Calculated properties

crystal  space group  functional  remark  result
Al7N5P2  R3m, rhombohedral  PET-OMat-S (machine-learned potential)  -  lowest Γ-point phonon frequency excluding acoustic modes (imaginary reported as negative) 70.12 cm-1
Ni5Au2Sn  I4/mmm, tetragonal  DFT (PBEsol)  -  lowest Γ-point phonon frequency excluding acoustic modes (imaginary reported as negative) 92.22 cm-1
YRh2Zn3  P6/mmm  DFT (PBEsol)  -  lowest Γ-point phonon frequency excluding acoustic modes (imaginary reported as negative) 85.78 cm-1
Bi4Te3S3  Cm, monoclinic  PET-OMAD-S+D3(BJ) (machine-learned potential)  -  lowest Γ-point phonon frequency excluding acoustic modes (imaginary reported as negative) 32.60 cm-1
VNi  P4/mmm, tetragonal  DFT (PBEsol)  -  lowest Γ-point phonon frequency excluding acoustic modes (imaginary reported as negative) 206.6 cm-1
SrCuIn3  I4mm, tetragonal  DFT (PBEsol)  -  lowest Γ-point phonon frequency excluding acoustic modes (imaginary reported as negative) 61.62 cm-1
Zr2VMnGe2  P-4m2, tetragonal  r2SCAN meta-GGA  doubtful  lowest Γ-point phonon frequency excluding acoustic modes (imaginary reported as negative) 109.1 cm-1
Hf2Mn3Fe  R-3m, rhombohedral  PET-OMat-S (machine-learned potential)  -  lowest Γ-point phonon frequency excluding acoustic modes (imaginary reported as negative) 133.5 cm-1
ZrPd2NiSi4  Pm, monoclinic  MACE-MPA-0 (machine-learned potential)  -  lowest Γ-point phonon frequency excluding acoustic modes (imaginary reported as negative) 86.30 cm-1
Ga3B3As4Bi2  P3m1  SevenNet-l3i5 (machine-learned potential)  -  lowest Γ-point phonon frequency excluding acoustic modes (imaginary reported as negative) 22.65 cm-1
Hf3TaBi2As2  P3m1, trigonal  PET-OMAD-S (machine-learned potential)  -  lowest Γ-point phonon frequency excluding acoustic modes (imaginary reported as negative) 66.32 cm-1
TiTa2SnC4  R3m, rhombohedral  PET-OMAD-S (machine-learned potential)  -  lowest Γ-point phonon frequency excluding acoustic modes (imaginary reported as negative) 80.11 cm-1
IrRhCoCu  P3m1  SevenNet-l3i5 (machine-learned potential)  -  lowest Γ-point phonon frequency excluding acoustic modes (imaginary reported as negative) 59.08 cm-1
Ba3Zn2Ge2  Immm  r2SCAN meta-GGA  -  lowest Γ-point phonon frequency excluding acoustic modes (imaginary reported as negative) 47.25 cm-1
TiAlO3  R3m, rhombohedral  DFT (PBEsol)  -  lowest Γ-point phonon frequency excluding acoustic modes (imaginary reported as negative) -138.5 cm-1; absorption edge at α = 10 μm⁻¹ 0.269 eV; reflectivity at 589 nm 13.12 %; index of refraction n for 589 nm light 2.027; k at 589 nm 0.413; index of refraction n for 193 nm light 1.824
Au2Pt7  P-31m, trigonal  MACE-MPA-0 (machine-learned potential)  -  lowest Γ-point phonon frequency excluding acoustic modes (imaginary reported as negative) 58.40 cm-1
Sn2Cd3SeTe4  I4mm, tetragonal  SevenNet-0 (machine-learned potential)  -  lowest Γ-point phonon frequency excluding acoustic modes (imaginary reported as negative) -53.69 cm-1
Cd6Hg2Se5Te3  P3m1, trigonal  Stillinger-Weber (force field)  -  lowest Γ-point phonon frequency excluding acoustic modes (imaginary reported as negative) 20.03 cm-1
Na3CaYS4  P-43m  PET-OMat-S (machine-learned potential)  -  lowest Γ-point phonon frequency excluding acoustic modes (imaginary reported as negative) 81.06 cm-1
Ni2Cu4Al  R3m, rhombohedral  PET-OMat-S (machine-learned potential)  -  lowest Γ-point phonon frequency excluding acoustic modes (imaginary reported as negative) 55.88 cm-1
Hf4Ni3  P6/mmm, hexagonal  MACE-MPA-0 (machine-learned potential)  -  lowest Γ-point phonon frequency excluding acoustic modes (imaginary reported as negative) 54.65 cm-1
Mn3Fe6Ni4Pt2  P-1, triclinic  PET-OMat-S (machine-learned potential)  -  lowest Γ-point phonon frequency excluding acoustic modes (imaginary reported as negative) 65.66 cm-1
Sn2GeSi5  Cmm2, orthorhombic  GFN1-xTB (tight binding)  -  lowest Γ-point phonon frequency excluding acoustic modes (imaginary reported as negative) 50.77 cm-1
HgCu8  I4/mmm, tetragonal  DFT (PBEsol)  -  lowest Γ-point phonon frequency excluding acoustic modes (imaginary reported as negative) 98.77 cm-1